Calculated properties

According to TASK on r2SCAN geometries, carbon-doped Si3Ge (P-4m2) containing 1.9×10²⁰ cm⁻³ of substitutional C_Si (0.521% of that sublattice) (ordered alloy, periodic array of neutral dopants, site beside 4 Si, at the undoped r2SCAN lattice, site symmetry -42m, no spin-orbit coupling) (remark: not checked against measurements; another form is close in energy, and other methods may prefer it) has a dopant scattering potential for electrons (rms matrix element times cell volume, between states 0.40 Å⁻¹ apart and 0.20 eV from the band edge) of 39 eV Å³.
According to rev-vdW-DF2, SiH2I on Co/Si-terminated CoSi(100) with preadsorbed acac (2.6 nm⁻²) (1.56 nm² cell, acac: acetylacetonate) (remark: this method missed its lab check on clean surfaces; the clean surface's cell may differ in width) has a change in adsorption energy from the clean surface (positive if weaker) of 1.40 eV.
At the PBEsol on HSE06 geometries level, Tc on Mg's site in MgO (space group Fm-3m) (charge +2, spin 3/2, about Oh symmetry, nucleus: O with 1 Tc at 2.02 Å and 5 Mg at 2.15 to 2.24 Å, 2.02 Å from the atom with the most spin, mean of 6 alike) shows an isotropic ¹⁷O hyperfine coupling a of -0.43 MHz, an axial ¹⁷O hyperfine coupling b (A∥ = a + 2b) of 3.14 MHz, a quadrupole coupling eQVzz/h of ¹⁷O of -2.70 MHz and a net spin on the atom (in its Voronoi cell) of 0.117 electrons.
According to r2SCAN+rVV10 on rescaled r2SCAN geometries, diffusion of interstitial sulfur in Ni2Si (space group No. 62) (remark: not checked against measurements; the small cell strains the interstitial, raising its energy; the small cell strains the saddle, raising its energy; an unconverged hop may be higher) has a migration barrier for diffusion along [010] (without zero-point energy) of 0.16 eV and a migration barrier for diffusion along [010] (with zero-point energy from r2SCAN) of 0.15 eV.
According to r2SCAN+rVV10, the reaction F(g) → F(surface) on initially bare Au(111), after adsorbing 10.3 F per nm² (0.87 nm² cell) (remark: this method missed its lab check; a rebuilt layer, which a real surface needn't reach) has a mean reaction energy (from zero up to this coverage) of -2.68 eV.
According to r2SCAN, Sn replacing Si at the (113) twin boundary of C54-type TiSi2 (1.4 solute atoms per nm², with a the shortest axis and c the longest) has a shortest Sn-Si distance of 2.80 Å, a shortest Sn-Ti distance of 2.81 Å, a Bader charge of the Sn solute of -0.10 e and an expansion normal to the boundary, relative to the clean one of 0.06 Å.
At the r2SCAN level, C on Si's site near the interface of SiO2 on 4H-SiC(1-100) (0.3 Å into the amorphous SiO2 from interface 1, at a site bonded to 1 C + 3 O) (remark: one site in one model; includes a wider rearrangement of the stack; involves a charge that breaks a bond of the interface's own; the same calculation in HSE06 missed its lab check) shows an effective correlation energy U (charge -1) of -1.73 eV.
According to HSE06 ΔSCF on r2SCAN geometries, an O atom (of a hydroxyl; neighbours Zn at 2.17 Å (which has 4 O), In at 2.20 Å (5 O), In at 2.34 Å (3 O); H at 1.009 Å; 1.01 Å from the defect) at interstitial H (charge -1; as a hydroxyl; nearest metals Zn at 2.2 Å, In at 2.4 Å, In at 2.5 Å, In at 2.7 Å and In at 3.1 Å) in amorphous In-Zn oxide (In:Zn = 5:1) (remark: a learned potential made the glass; the structure isn't a minimum in HSE06; it may ionize in a larger cell; metals trap two of the electrons, and in HSE06 such forms are almost never as stable as charge +1; includes a lasting rearrangement of the glass; without the cell's charged background, about 0.2 eV higher per unit of positive charge) has a core-level O 1s binding-energy shift (relative to its element's mean in the defect-free film) of 1.24 eV.
At the r2SCAN with a full core hole level, an O atom (neighbours Ga at 1.84 Å (which has 4 O), Zn at 2.01 Å (3 O), Zn at 2.07 Å (4 O), In at 2.23 Å (6 O); 2.29 Å from the defect) at an O vacancy (charge +2; the missing O was bonded to 1 Ga and 2 Zn; nearest metals Zn at 2.0 Å, Ga at 2.4 Å, Zn at 2.7 Å, Zn at 2.8 Å and Ga at 3.3 Å) in amorphous In-Ga-Zn oxide (In:Ga:Zn = 2:1:3) (1 eV broadening, energy scale calibrated to ZnO's measured peak) (remark: such values missed their lab check; a learned potential made the glass; includes a lasting rearrangement of the glass) shows an onset of the O K-edge absorption (where the cross-section reaches 0.25 Mb) of 532.26 eV, a centroid of the O K-edge absorption (over 528 to 548 eV) of 538.60 eV, a peak energy of the O K-edge absorption (1st of 2 peaks) of 533.6 eV and a peak energy of the O K-edge absorption (2nd of 2 peaks) of 537.6 eV.
According to RPBE//rev-vdW-DF2, Si3H8* → SiH3SiH2* + SiH3* on tetragonal MoSi2(112) (Si-terminated) with 2.4 (CH3)3CN/nm² preadsorbed (1.65 nm² cell) (remark: the barrier may be too high, as the path starts above the reactants' lowest state; the layer rearranges into a higher form than its reference, and a lower one may exist; only an estimate, as no saddle converged; the reactant is unbound in this method, so this means little) has an activation barrier from the adsorbed reactant of 2.23 eV.
According to DD-PBE0 on HSE06 geometries, Ge on Al's site next to Li on Al's site in wurtzite AlN (space group P63mc) (charge 0, spin 1/2, about Cs symmetry, nucleus: Al with 4 N at 1.89 to 1.90 Å, 2.82 Å from the atom with the most spin) has a quadrupole coupling eQVzz/h of ²⁷Al of 1.71 MHz and a net spin on the atom (in its Voronoi cell) of -0.003 electrons.
According to r2SCAN, P-substituted ZnSe (F-43m, Se-site dopant fraction 6.25%, dopant concentration 1.4×10²¹ cm⁻³) (periodic array of neutral dopants, at the undoped r2SCAN lattice, no spin-orbit coupling) (remark: not checked against measurements) has a shift of the valence band edge on doping (aligned at the host's cores) of 0.196 eV, a spectral weight kept by the valence band edge of 90 %, a share of the valence band edge on P of 12 %, a shift of the conduction band edge on doping (aligned at the host's cores) of 0.155 eV, a spectral weight kept by the conduction band edge of 99 % and a share of the conduction band edge on P of 3.2 %.